Relaxed structures from a DFT study of Sn(NMe2)4 adsorbed on bare TiN(111), ending in Ti

They can include metastable forms and reference structures, such as a clean host or a free molecule. Learned potentials proposed many of the starting structures, and made any amorphous part.

A slab (C8H24N40O12SnTi48, net moment 2.7 μB), relaxed in r2SCAN+rVV10 with the first 48 atoms held:
133
Lattice="10.3475 0 0 -5.1737 8.9612 0 0 0 32" pbc="T T F"
O 1.725 0 5
O 6.898 0 5
O -0.862 1.494 5
O 4.311 1.494 5
O 1.725 2.987 5
O 6.898 2.987 5
O -0.862 4.481 5
O 4.311 4.481 5
O -3.449 5.974 5
O 1.725 5.974 5
O -0.862 7.468 5
O 4.311 7.468 5
Ti 3.449 0 5.95
Ti 8.623 0 5.95
Ti 0.862 1.494 5.95
Ti 6.036 1.494 5.95
Ti -1.725 2.987 5.95
Ti 3.449 2.987 5.95
Ti 0.862 4.481 5.95
Ti 6.036 4.481 5.95
Ti -1.725 5.974 5.95
Ti 3.449 5.974 5.95
Ti -4.311 7.468 5.95
Ti 0.862 7.468 5.95
N 0 0 7.17
N 5.174 0 7.17
N 2.587 1.494 7.17
N 7.761 1.494 7.17
N 0 2.987 7.17
N 5.174 2.987 7.17
N -2.587 4.481 7.17
N 2.587 4.481 7.17
N 0 5.974 7.17
N 5.174 5.974 7.17
N -2.587 7.468 7.17
N 2.587 7.468 7.17
Ti 1.725 0 8.389
Ti 6.898 0 8.389
Ti -0.862 1.494 8.389
Ti 4.311 1.494 8.389
Ti 1.725 2.987 8.389
Ti 6.898 2.987 8.389
Ti -0.862 4.481 8.389
Ti 4.311 4.481 8.389
Ti -3.449 5.974 8.389
Ti 1.725 5.974 8.389
Ti -0.862 7.468 8.389
Ti 4.311 7.468 8.389
N 3.447 0.002 9.623
N 8.623 0.001 9.627
N 0.861 1.495 9.627
N 6.035 1.497 9.623
N -1.727 2.989 9.624
N 3.445 2.988 9.627
N 0.867 4.481 9.629
N 6.036 4.488 9.623
N -1.723 5.98 9.627
N 3.451 5.97 9.629
N -4.308 7.474 9.625
N 0.866 7.465 9.62
Ti 0.003 8.959 10.837
Ti 2.578 1.491 10.87
Ti 7.745 1.5 10.872
Ti -0.005 2.987 10.865
Ti 5.176 2.992 10.862
Ti -2.578 4.482 10.857
Ti 2.6 4.48 10.889
Ti -0.001 5.968 10.854
Ti 5.17 5.998 10.859
Ti 2.583 7.444 10.862
Ti -2.589 7.474 10.871
Ti 5.174 8.958 10.862
N 4.317 1.509 12.03
N 1.73 0.008 12.097
N 6.898 0.019 12.063
N 9.471 1.507 12.068
N 1.734 2.99 12.088
N 6.895 2.97 12.093
N -0.87 4.481 12.075
N 4.301 4.472 12.078
N 1.753 5.942 12.115
N -3.446 5.996 12.074
N -0.87 7.474 12.081
N 4.314 7.472 12.088
Ti 6.039 4.474 13.114
Ti 0.882 7.504 13.112
Ti 8.637 0.014 13.175
Ti 0.842 1.514 13.174
Ti -1.735 3.005 13.215
Ti 0.83 4.48 13.198
Ti -1.742 6.005 13.235
Ti 3.49 0.014 13.264
Ti 5.955 1.492 13.272
Ti 3.449 2.922 13.318
Ti 3.495 5.987 13.266
Ti -4.258 7.503 13.259
H 0.112 8.794 14.149
N -2.564 7.531 14.742
H 0.875 5.866 14.876
C 4.311 1.638 15.005
H -4.524 8.521 14.956
H -1.075 5.962 15.121
H 1.651 4.241 15.185
H 5.388 1.598 15.344
H 3.862 0.726 15.435
N 2.966 5.896 15.378
N 3.619 2.804 15.493
Sn 4.888 4.59 15.526
C 1.661 5.307 15.498
C -1.748 6.704 15.635
C -3.654 8.063 15.557
H 2.266 7.816 15.96
H 3.999 7.564 16.146
H -3.334 8.928 16.149
H 1.69 2.223 16.196
C 3.029 7.074 16.245
H -4.069 7.306 16.23
H -1.05 7.318 16.218
H -2.371 6.101 16.302
H 1.242 5.332 16.514
C 2.67 2.55 16.577
H 2.527 3.454 17.171
H 3.059 1.783 17.256
H 2.871 6.799 17.298
H 5.257 2.509 17.574
N 4.985 4.599 17.622
H 6.722 3.398 18.021
H 5.064 6.671 17.994
C 5.622 3.385 18.113
C 5.521 5.742 18.333
H 6.619 5.846 18.25
H 5.385 3.248 19.177
H 5.3 5.643 19.405

A slab (C8H24N40O12SnTi48), relaxed in r2SCAN+rVV10 with the first 48 atoms held:
133
Lattice="10.3475 0 0 -5.1737 8.9612 0 0 0 32" pbc="T T F"
O 1.725 0 5
O 6.898 0 5
O -0.862 1.494 5
O 4.311 1.494 5
O 1.725 2.987 5
O 6.898 2.987 5
O -0.862 4.481 5
O 4.311 4.481 5
O -3.449 5.974 5
O 1.725 5.974 5
O -0.862 7.468 5
O 4.311 7.468 5
Ti 3.449 0 5.95
Ti 8.623 0 5.95
Ti 0.862 1.494 5.95
Ti 6.036 1.494 5.95
Ti -1.725 2.987 5.95
Ti 3.449 2.987 5.95
Ti 0.862 4.481 5.95
Ti 6.036 4.481 5.95
Ti -1.725 5.974 5.95
Ti 3.449 5.974 5.95
Ti -4.311 7.468 5.95
Ti 0.862 7.468 5.95
N 0 0 7.17
N 5.174 0 7.17
N 2.587 1.494 7.17
N 7.761 1.494 7.17
N 0 2.987 7.17
N 5.174 2.987 7.17
N -2.587 4.481 7.17
N 2.587 4.481 7.17
N 0 5.974 7.17
N 5.174 5.974 7.17
N -2.587 7.468 7.17
N 2.587 7.468 7.17
Ti 1.725 0 8.389
Ti 6.898 0 8.389
Ti -0.862 1.494 8.389
Ti 4.311 1.494 8.389
Ti 1.725 2.987 8.389
Ti 6.898 2.987 8.389
Ti -0.862 4.481 8.389
Ti 4.311 4.481 8.389
Ti -3.449 5.974 8.389
Ti 1.725 5.974 8.389
Ti -0.862 7.468 8.389
Ti 4.311 7.468 8.389
N 3.446 0.003 9.629
N 0.859 1.493 9.637
N 6.044 1.492 9.626
N -1.721 2.987 9.628
N 3.454 2.991 9.623
N 0.869 4.484 9.63
N 6.041 4.487 9.628
N -1.732 5.977 9.632
N 3.449 5.982 9.631
N -4.314 7.477 9.634
N 0.871 7.466 9.631
N 3.45 8.956 9.64
Ti 5.196 2.988 10.848
Ti -0.018 5.971 10.83
Ti 5.172 5.987 10.837
Ti 0.005 8.952 10.843
Ti 2.582 1.512 10.854
Ti 7.766 1.481 10.863
Ti 0.013 2.997 10.859
Ti 2.586 4.476 10.853
Ti 7.759 4.466 10.864
Ti -2.605 7.489 10.872
Ti 2.587 7.467 10.9
Ti 5.173 8.954 10.889
N 4.312 1.498 12.018
N 4.328 4.481 12.022
N 1.723 -0.001 12.093
N -0.837 1.499 12.098
N 1.734 3.001 12.102
N 6.909 2.952 12.071
N -0.843 4.471 12.097
N -3.442 5.991 12.075
N 1.715 5.985 12.083
N -0.892 7.489 12.052
N 4.313 7.481 12.137
N 1.703 8.956 12.093
Ti 3.445 0.05 13.222
Ti 0.906 1.501 13.194
Ti 5.975 1.475 13.188
Ti 8.602 2.946 13.208
Ti 3.507 3.022 13.242
Ti 0.91 4.511 13.188
Ti 6.05 4.477 13.178
Ti -1.672 5.986 13.228
Ti 0.8 7.437 13.222
Ti 8.559 0.089 13.327
Ti 3.507 5.955 13.253
Ti 6.009 7.423 13.27
H 4.348 1.547 14.369
N 5.129 5.865 14.631
H -1.195 4.745 14.717
N -0.593 6.864 14.835
N 8.811 1.741 14.923
C 4.744 4.474 14.862
H 5.726 3.867 15.023
H 0.579 1.2 15.165
H 0.617 5.098 15.173
C -0.442 5.497 15.235
Sn 2.505 7.576 15.401
H 6.756 1.946 15.49
H -4.205 7.526 15.52
H -1.412 8.708 15.525
C -0.302 1.635 15.697
H 4.213 4.306 15.798
C 5.71 6.534 15.785
C 7.763 1.985 15.921
C -1.082 7.732 15.91
H 0.007 2.588 16.146
H 6.513 5.925 16.215
H -0.723 5.312 16.279
H 7.874 2.974 16.391
H -1.937 7.285 16.428
H -0.428 0.89 16.501
H 4.941 6.752 16.543
H -0.286 7.928 16.637
H 7.798 1.216 16.71
H 2.208 4.772 16.675
N 1.843 6.766 17.216
C 2.277 5.427 17.549
H 3.315 5.375 17.928
H 1.535 8.631 18.132
H 1.635 5.009 18.338
C 1.911 7.634 18.375
H 2.931 7.75 18.783
H 1.287 7.23 19.184

A slab (C8H24N40O12SnTi48, net moment 1.8 μB), relaxed in r2SCAN+rVV10 with the first 48 atoms held:
133
Lattice="10.3475 0 0 -5.1737 8.9612 0 0 0 32" pbc="T T F"
O 1.725 0 5
O 6.898 0 5
O -0.862 1.494 5
O 4.311 1.494 5
O 1.725 2.987 5
O 6.898 2.987 5
O -0.862 4.481 5
O 4.311 4.481 5
O -3.449 5.974 5
O 1.725 5.974 5
O -0.862 7.468 5
O 4.311 7.468 5
Ti 3.449 0 5.95
Ti 8.623 0 5.95
Ti 0.862 1.494 5.95
Ti 6.036 1.494 5.95
Ti -1.725 2.987 5.95
Ti 3.449 2.987 5.95
Ti 0.862 4.481 5.95
Ti 6.036 4.481 5.95
Ti -1.725 5.974 5.95
Ti 3.449 5.974 5.95
Ti -4.311 7.468 5.95
Ti 0.862 7.468 5.95
N 0 0 7.17
N 5.174 0 7.17
N 2.587 1.494 7.17
N 7.761 1.494 7.17
N 0 2.987 7.17
N 5.174 2.987 7.17
N -2.587 4.481 7.17
N 2.587 4.481 7.17
N 0 5.974 7.17
N 5.174 5.974 7.17
N -2.587 7.468 7.17
N 2.587 7.468 7.17
Ti 1.725 0 8.389
Ti 6.898 0 8.389
Ti -0.862 1.494 8.389
Ti 4.311 1.494 8.389
Ti 1.725 2.987 8.389
Ti 6.898 2.987 8.389
Ti -0.862 4.481 8.389
Ti 4.311 4.481 8.389
Ti -3.449 5.974 8.389
Ti 1.725 5.974 8.389
Ti -0.862 7.468 8.389
Ti 4.311 7.468 8.389
N 3.452 0.005 9.625
N 8.627 0.008 9.622
N 0.87 1.501 9.632
N 6.039 1.497 9.626
N -1.72 2.995 9.634
N 3.454 2.985 9.633
N 0.865 4.48 9.629
N 6.034 4.48 9.625
N -1.729 5.975 9.621
N 3.445 5.967 9.622
N 0.86 7.469 9.618
N 6.027 7.47 9.621
Ti -2.601 7.47 10.845
Ti 2.591 7.474 10.838
Ti 0.004 0.025 10.876
Ti 5.179 0.006 10.866
Ti 2.597 1.487 10.876
Ti 7.776 1.494 10.861
Ti 0.005 2.99 10.882
Ti 5.176 2.981 10.87
Ti -2.594 4.496 10.869
Ti 2.592 4.456 10.886
Ti -0.007 5.963 10.852
Ti 5.161 5.963 10.867
N 6.909 0 12.049
N 1.725 5.977 12.013
N 6.866 5.975 12.048
N 1.721 0.007 12.096
N -0.857 1.504 12.128
N 4.326 1.473 12.099
N 1.717 3.001 12.097
N 6.912 2.986 12.088
N -0.845 4.49 12.095
N 4.31 4.491 12.113
N -0.858 7.471 12.055
N 4.304 7.468 12.061
Ti 6.03 1.485 13.244
Ti -1.701 3.017 13.207
Ti 3.501 2.978 13.22
Ti 6.022 4.469 13.247
Ti -1.747 5.992 13.154
Ti 3.386 5.995 13.219
Ti 6.031 7.439 13.167
Ti 0.889 7.45 13.227
Ti -1.732 8.931 13.177
Ti 3.418 8.939 13.159
Ti 0.878 1.521 13.273
Ti 0.902 4.593 13.342
H -0.168 6.072 14.072
N 5.282 2.99 14.733
H 5.458 0.812 15.03
C 1.909 5.948 14.971
H 8.411 1.936 15.097
H 5.519 5.148 15.069
H -0.951 3.494 15.186
H 2.98 6 15.325
H 1.463 6.913 15.325
N 0.159 1.69 15.375
Sn 2.077 2.879 15.533
C 5.477 1.811 15.581
C -1.049 2.457 15.583
C 5.516 4.146 15.606
N 1.158 4.861 15.57
H 4.397 8.855 16.009
H -4.187 8.843 16.074
C 0.108 0.509 16.243
H 6.404 1.868 16.164
H 6.455 4.06 16.165
H -0.678 5.761 16.176
H 4.63 1.682 16.263
H 4.68 4.276 16.304
H -1.332 2.568 16.638
C 0.208 5.273 16.604
H -0.109 4.406 17.185
H 0.058 0.799 17.303
H 0.678 5.977 17.299
H 2.571 0.61 17.507
N 2.289 2.698 17.585
H 2.511 4.773 17.828
C 2.769 1.46 18.162
C 2.761 3.841 18.337
H 3.854 1.478 18.366
H 3.853 3.824 18.499
H 2.271 1.263 19.123
H 2.293 3.868 19.331

A slab (C8H24N40O12SnTi48, net moment 2.8 μB), relaxed in r2SCAN+rVV10 with the first 48 atoms held:
133
Lattice="10.3475 0 0 -5.1737 8.9612 0 0 0 32" pbc="T T F"
O 1.725 0 5
O 6.898 0 5
O -0.862 1.494 5
O 4.311 1.494 5
O 1.725 2.987 5
O 6.898 2.987 5
O -0.862 4.481 5
O 4.311 4.481 5
O -3.449 5.974 5
O 1.725 5.974 5
O -0.862 7.468 5
O 4.311 7.468 5
Ti 3.449 0 5.95
Ti 8.623 0 5.95
Ti 0.862 1.494 5.95
Ti 6.036 1.494 5.95
Ti -1.725 2.987 5.95
Ti 3.449 2.987 5.95
Ti 0.862 4.481 5.95
Ti 6.036 4.481 5.95
Ti -1.725 5.974 5.95
Ti 3.449 5.974 5.95
Ti -4.311 7.468 5.95
Ti 0.862 7.468 5.95
N 0 0 7.17
N 5.174 0 7.17
N 2.587 1.494 7.17
N 7.761 1.494 7.17
N 0 2.987 7.17
N 5.174 2.987 7.17
N -2.587 4.481 7.17
N 2.587 4.481 7.17
N 0 5.974 7.17
N 5.174 5.974 7.17
N -2.587 7.468 7.17
N 2.587 7.468 7.17
Ti 1.725 0 8.389
Ti 6.898 0 8.389
Ti -0.862 1.494 8.389
Ti 4.311 1.494 8.389
Ti 1.725 2.987 8.389
Ti 6.898 2.987 8.389
Ti -0.862 4.481 8.389
Ti 4.311 4.481 8.389
Ti -3.449 5.974 8.389
Ti 1.725 5.974 8.389
Ti -0.862 7.468 8.389
Ti 4.311 7.468 8.389
N 3.449 0.007 9.628
N 8.627 0 9.629
N 0.866 1.497 9.63
N 6.037 1.495 9.625
N -1.722 2.983 9.626
N 3.449 2.987 9.631
N 0.864 4.484 9.626
N 6.036 4.481 9.624
N -1.727 5.981 9.625
N 3.449 5.979 9.629
N -4.31 7.467 9.629
N 0.861 7.474 9.627
Ti -2.584 4.481 10.845
Ti 0.013 0.016 10.872
Ti 5.179 0.006 10.873
Ti 2.578 1.5 10.886
Ti 7.756 1.486 10.863
Ti 0.004 2.981 10.871
Ti 5.176 2.98 10.863
Ti 2.592 4.492 10.862
Ti -0.009 5.988 10.863
Ti 5.175 5.965 10.865
Ti -2.588 7.463 10.861
Ti 2.582 7.46 10.857
N 4.318 7.479 12.049
N 1.726 0.001 12.096
N 6.911 0.001 12.089
N -0.836 1.482 12.084
N 4.313 1.499 12.095
N 1.727 2.988 12.091
N 6.881 2.987 12.08
N -0.858 4.493 12.072
N 4.302 4.484 12.084
N -3.449 5.983 12.073
N 1.72 5.981 12.089
N -0.86 7.479 12.082
Ti 6.039 1.496 13.222
Ti 3.458 3.018 13.199
Ti 8.609 2.993 13.17
Ti 0.856 4.473 13.173
Ti 6.052 4.497 13.187
Ti -1.73 5.973 13.192
Ti 0.864 7.479 13.218
Ti 6.022 7.474 13.217
Ti -1.718 8.957 13.191
Ti 3.474 8.952 13.234
Ti 0.868 1.497 13.304
Ti 3.454 6.026 13.267
H -2.591 4.501 14.137
H 2.009 6.113 14.681
N 3.771 7.483 14.812
H 1.481 2.478 15.084
H 1.21 0.655 15.227
C 2.451 7.084 15.218
H 1.673 7.905 15.16
H 5.793 7.413 15.502
Sn 8.742 2.15 15.702
C 1.299 1.605 15.835
H 5.824 1.487 15.946
C 4.758 7.431 15.895
H 2.268 1.519 16.339
H 2.402 6.72 16.252
H -0.121 4.999 16.4
H 6.364 4.277 16.474
H 4.654 6.503 16.469
H 4.679 8.301 16.555
N 0.218 1.795 16.721
C -1.125 5.211 16.758
C 6.146 1.097 16.922
N -1.948 4.25 16.899
H 5.707 0.089 17.022
N 7.58 1.071 17.029
H -1.393 6.251 16.962
C 7.039 4.528 17.303
H 6.897 5.579 17.57
H 5.667 1.732 17.689
H 1.097 3.426 17.789
C 0.594 2.46 17.956
H 6.775 3.887 18.146
C 8.018 0.632 18.328
H 9.104 0.539 18.358
H 1.282 1.836 18.543
H -0.289 2.651 18.565
H 2.415 8.607 18.571
H 7.71 1.314 19.142

A slab (C8H24N40O12SnTi48, net moment 4.7 μB), relaxed in r2SCAN+rVV10 with the first 48 atoms held:
133
Lattice="10.3475 0 0 -5.1737 8.9612 0 0 0 32" pbc="T T F"
O 1.725 0 5
O 6.898 0 5
O -0.862 1.494 5
O 4.311 1.494 5
O 1.725 2.987 5
O 6.898 2.987 5
O -0.862 4.481 5
O 4.311 4.481 5
O -3.449 5.974 5
O 1.725 5.974 5
O -0.862 7.468 5
O 4.311 7.468 5
Ti 3.449 0 5.95
Ti 8.623 0 5.95
Ti 0.862 1.494 5.95
Ti 6.036 1.494 5.95
Ti -1.725 2.987 5.95
Ti 3.449 2.987 5.95
Ti 0.862 4.481 5.95
Ti 6.036 4.481 5.95
Ti -1.725 5.974 5.95
Ti 3.449 5.974 5.95
Ti -4.311 7.468 5.95
Ti 0.862 7.468 5.95
N 0 0 7.17
N 5.174 0 7.17
N 2.587 1.494 7.17
N 7.761 1.494 7.17
N 0 2.987 7.17
N 5.174 2.987 7.17
N -2.587 4.481 7.17
N 2.587 4.481 7.17
N 0 5.974 7.17
N 5.174 5.974 7.17
N -2.587 7.468 7.17
N 2.587 7.468 7.17
Ti 1.725 0 8.389
Ti 6.898 0 8.389
Ti -0.862 1.494 8.389
Ti 4.311 1.494 8.389
Ti 1.725 2.987 8.389
Ti 6.898 2.987 8.389
Ti -0.862 4.481 8.389
Ti 4.311 4.481 8.389
Ti -3.449 5.974 8.389
Ti 1.725 5.974 8.389
Ti -0.862 7.468 8.389
Ti 4.311 7.468 8.389
N 3.451 0.006 9.626
N 8.62 0 9.629
N 0.863 1.489 9.624
N 6.038 1.501 9.632
N -1.723 2.99 9.625
N 3.46 2.992 9.63
N 0.864 4.488 9.626
N 6.04 4.479 9.631
N -1.722 5.98 9.627
N 3.449 5.972 9.629
N 0.86 7.473 9.63
N 6.035 7.467 9.631
Ti 0.002 2.988 10.843
Ti 5.166 0.01 10.864
Ti 2.595 1.509 10.857
Ti 7.774 1.502 10.862
Ti 5.18 2.992 10.897
Ti -2.571 4.478 10.862
Ti 2.583 4.464 10.866
Ti -0.003 5.988 10.881
Ti 5.165 5.965 10.86
Ti -2.583 7.48 10.856
Ti 2.583 7.456 10.86
Ti 5.161 8.945 10.873
N 6.905 0.004 12.034
N -3.446 5.985 12.027
N 4.326 1.506 12.1
N 9.453 1.482 12.081
N 1.742 2.998 12.087
N 6.907 2.993 12.093
N -0.866 4.499 12.084
N 4.321 4.475 12.086
N 1.718 5.978 12.075
N -0.86 7.476 12.088
N 4.309 7.46 12.092
N -3.446 8.942 12.068
Ti 0.844 1.483 13.102
Ti 3.441 0.018 13.178
Ti -1.706 3 13.181
Ti 0.852 4.494 13.181
Ti 3.45 5.969 13.161
Ti 6.071 1.451 13.277
Ti 3.466 2.998 13.262
Ti 6.095 4.527 13.257
Ti -1.77 5.993 13.275
Ti -4.287 7.432 13.281
Ti 0.863 7.526 13.26
Ti 3.404 8.944 13.28
N 6.994 0.007 14.821
N -3.462 6.07 14.798
H 5.189 4.746 15.046
H 6.785 2.161 15.063
H 1.372 6.847 15.109
H -1.488 6.926 15.078
H 2.883 3.877 15.245
H 4.129 2.549 15.457
Sn 1.329 1.078 15.604
C 6.023 5.234 15.63
C -2.316 6.413 15.65
C 6.797 1.196 15.657
C 1.436 7.829 15.663
C 3.405 3.181 16.014
H 6.582 4.459 16.172
H -1.898 5.535 16.157
H 0.482 8.002 16.176
H 5.876 1.142 16.252
H 7.653 1.356 16.324
H 5.463 5.841 16.348
H 4.3 8.157 16.347
H -2.609 7.179 16.38
H 2.206 7.608 16.411
H 3.985 3.875 16.637
N 2.514 2.396 16.78
H 1.183 4.012 17.193
N -4.276 8.819 17.228
C 4.75 8.263 17.342
C 1.759 3.219 17.707
H 4.769 7.264 17.811
H 4.072 8.88 17.962
H 1.051 2.606 18.268
H 2.543 0.421 18.389
H 2.425 3.713 18.428
C -3.599 8.892 18.5
H -3.436 7.883 18.913
H 1.001 0.489 19.26

A slab (C8H24N40O12SnTi48), relaxed in r2SCAN+rVV10 with the first 48 atoms held:
133
Lattice="10.3475 0 0 -5.1737 8.9612 0 0 0 32" pbc="T T F"
O 1.725 0 5
O 6.898 0 5
O -0.862 1.494 5
O 4.311 1.494 5
O 1.725 2.987 5
O 6.898 2.987 5
O -0.862 4.481 5
O 4.311 4.481 5
O -3.449 5.974 5
O 1.725 5.974 5
O -0.862 7.468 5
O 4.311 7.468 5
Ti 3.449 0 5.95
Ti 8.623 0 5.95
Ti 0.862 1.494 5.95
Ti 6.036 1.494 5.95
Ti -1.725 2.987 5.95
Ti 3.449 2.987 5.95
Ti 0.862 4.481 5.95
Ti 6.036 4.481 5.95
Ti -1.725 5.974 5.95
Ti 3.449 5.974 5.95
Ti -4.311 7.468 5.95
Ti 0.862 7.468 5.95
N 0 0 7.17
N 5.174 0 7.17
N 2.587 1.494 7.17
N 7.761 1.494 7.17
N 0 2.987 7.17
N 5.174 2.987 7.17
N -2.587 4.481 7.17
N 2.587 4.481 7.17
N 0 5.974 7.17
N 5.174 5.974 7.17
N -2.587 7.468 7.17
N 2.587 7.468 7.17
Ti 1.725 0 8.389
Ti 6.898 0 8.389
Ti -0.862 1.494 8.389
Ti 4.311 1.494 8.389
Ti 1.725 2.987 8.389
Ti 6.898 2.987 8.389
Ti -0.862 4.481 8.389
Ti 4.311 4.481 8.389
Ti -3.449 5.974 8.389
Ti 1.725 5.974 8.389
Ti -0.862 7.468 8.389
Ti 4.311 7.468 8.389
N 8.624 0.002 9.623
N 0.86 1.492 9.623
N 6.036 1.491 9.621
N -1.726 2.987 9.621
N 3.45 2.988 9.622
N 0.86 4.479 9.621
N 6.043 4.488 9.621
N -1.724 5.976 9.623
N 3.452 5.984 9.621
N -4.309 7.472 9.627
N 0.863 7.467 9.621
N -1.724 8.959 9.623
Ti 5.201 2.991 10.841
Ti 2.576 4.506 10.841
Ti 0.006 0.005 10.876
Ti 5.167 0.004 10.87
Ti 2.573 1.471 10.851
Ti 7.743 1.486 10.866
Ti 0.007 2.983 10.87
Ti -2.588 4.483 10.869
Ti 0.002 5.955 10.866
Ti 5.175 5.976 10.877
Ti -2.585 7.475 10.876
Ti 2.59 7.468 10.869
N 1.736 0.02 12.089
N 6.876 0.002 12.066
N -0.859 1.498 12.076
N 4.317 1.481 12.076
N 1.711 2.986 12.076
N 6.898 2.991 12.065
N -0.85 4.462 12.066
N 4.331 4.515 12.065
N 1.728 5.976 12.065
N 6.902 5.96 12.083
N -0.86 7.473 12.076
N 4.297 7.463 12.083
Ti 3.461 3.007 13.045
Ti 8.63 0.018 13.153
Ti 6.04 1.472 13.217
Ti -1.721 3.004 13.191
Ti 0.841 4.474 13.217
Ti -1.713 5.989 13.153
Ti 0.875 7.479 13.191
Ti 6.033 7.463 13.214
Ti 0.846 1.513 13.343
Ti 6.05 4.497 13.262
Ti 3.456 5.995 13.262
Ti -1.699 8.957 13.343
H -2.615 7.389 14.132
H 5.12 8.898 14.132
N 5.213 6.043 14.722
C 5.214 0.056 14.861
C 0.028 3.05 14.861
H 6.974 4.756 15.011
H 3.219 6.924 15.011
H 5.863 0.93 15.2
H 0.461 4.049 15.2
H -1.025 3.051 15.253
H 0.568 8.106 15.253
N 3.895 0.134 15.44
N 0.756 1.946 15.44
Sn 2.995 2.2 15.48
C 6.114 5.263 15.575
C 4.088 6.433 15.575
H 9.385 0.909 16.089
H -1.319 7.088 16.089
H 5.581 4.499 16.152
H 3.692 5.59 16.152
H 6.677 5.917 16.249
H 4.372 7.248 16.249
C 0.043 1.179 16.447
C -1.588 8.094 16.447
H 0.589 0.258 16.657
H -2.658 8.107 16.657
H -0.059 1.739 17.384
H -1.051 8.286 17.384
N 3.021 2.245 17.549
H 4.938 1.39 17.628
H 1.322 3.477 17.629
C 4.323 2.11 18.171
H 4.884 3.06 18.219
C 2.254 3.305 18.172
H 2.796 4.266 18.219
H 4.218 1.75 19.205
H 1.996 3.034 19.205

A slab (C8H24N40O12SnTi48), relaxed in rev-vdW-DF2 with the first 48 atoms held:
133
Lattice="10.362 0 0 -5.181 8.9737 0 0 0 32.0448" pbc="T T F"
O 1.727 0 5.007
O 6.908 0 5.007
O -0.863 1.496 5.007
O 4.317 1.496 5.007
O 1.727 2.991 5.007
O 6.908 2.991 5.007
O -0.863 4.487 5.007
O 4.317 4.487 5.007
O -3.454 5.982 5.007
O 1.727 5.982 5.007
O -0.863 7.479 5.007
O 4.317 7.479 5.007
Ti 3.454 0 5.958
Ti 8.635 0 5.958
Ti 0.863 1.496 5.958
Ti 6.045 1.496 5.958
Ti -1.727 2.991 5.958
Ti 3.454 2.991 5.958
Ti 0.863 4.487 5.958
Ti 6.045 4.487 5.958
Ti -1.727 5.982 5.958
Ti 3.454 5.982 5.958
Ti -4.317 7.479 5.958
Ti 0.863 7.479 5.958
N 0 0 7.18
N 5.181 0 7.18
N 2.591 1.496 7.18
N 7.772 1.496 7.18
N 0 2.991 7.18
N 5.181 2.991 7.18
N -2.591 4.487 7.18
N 2.591 4.487 7.18
N 0 5.982 7.18
N 5.181 5.982 7.18
N -2.591 7.479 7.18
N 2.591 7.479 7.18
Ti 1.727 0 8.401
Ti 6.908 0 8.401
Ti -0.863 1.496 8.401
Ti 4.317 1.496 8.401
Ti 1.727 2.991 8.401
Ti 6.908 2.991 8.401
Ti -0.863 4.487 8.401
Ti 4.317 4.487 8.401
Ti -3.454 5.982 8.401
Ti 1.727 5.982 8.401
Ti -0.863 7.479 8.401
Ti 4.317 7.479 8.401
N 8.637 0.001 9.638
N 0.862 1.494 9.638
N 6.044 1.493 9.634
N 3.454 2.992 9.635
N 8.634 2.991 9.636
N 0.861 4.485 9.634
N 6.051 4.494 9.635
N -1.727 5.985 9.638
N 3.457 5.992 9.635
N -4.315 7.483 9.641
N 0.863 7.477 9.636
N -1.728 8.972 9.638
Ti 0.006 0.004 10.89
Ti 5.174 0.003 10.882
Ti 2.579 1.476 10.867
Ti 7.754 1.488 10.88
Ti 0.006 2.987 10.882
Ti 5.209 2.995 10.858
Ti -2.591 4.486 10.881
Ti 2.579 4.513 10.858
Ti 0.002 5.964 10.88
Ti 5.184 5.987 10.884
Ti -2.59 7.486 10.89
Ti 2.59 7.477 10.882
N 1.738 0.02 12.119
N 6.888 0.002 12.09
N -0.861 1.5 12.097
N 4.322 1.484 12.098
N 1.715 2.99 12.098
N 6.907 2.996 12.095
N -0.852 4.47 12.09
N 4.334 4.516 12.082
N 1.731 5.984 12.096
N 6.912 5.968 12.099
N -0.861 7.482 12.097
N 4.303 7.475 12.099
Ti 3.463 3.008 13.069
Ti 8.649 0.015 13.169
Ti 6.042 1.468 13.226
Ti -1.717 3.006 13.203
Ti 0.84 4.471 13.226
Ti -1.722 6.002 13.169
Ti 0.871 7.495 13.203
Ti 6.037 7.466 13.235
Ti 6.046 4.514 13.263
Ti 3.477 5.998 13.263
Ti 0.839 1.516 13.353
Ti -1.697 8.963 13.352
H -2.619 7.402 14.162
H 5.129 8.91 14.162
N 5.218 6.046 14.756
C 5.219 0.057 14.877
C 0.029 3.053 14.877
H 6.975 4.738 15.031
H 3.206 6.913 15.032
H 5.875 0.942 15.21
H 0.469 4.063 15.21
H -1.036 3.063 15.265
H 0.58 8.113 15.265
N 3.903 0.13 15.465
N 0.751 1.949 15.466
Sn 3.014 2.229 15.53
C 6.121 5.257 15.604
C 4.083 6.434 15.604
H 9.385 0.904 16.11
H -1.322 7.085 16.111
H 5.584 4.491 16.191
H 3.689 5.587 16.192
H 6.699 5.911 16.281
H 4.36 7.262 16.281
C 0.033 1.184 16.477
C -1.582 8.1 16.477
H 0.586 0.261 16.704
H -2.658 8.119 16.705
H -0.083 1.757 17.415
H -1.027 8.286 17.415
N 3.034 2.263 17.625
H 4.954 1.388 17.71
H 1.315 3.486 17.712
C 4.34 2.128 18.245
C 2.264 3.326 18.246
H 4.916 3.082 18.279
H 2.801 4.302 18.278
H 4.234 1.783 19.293
H 2.021 3.062 19.294
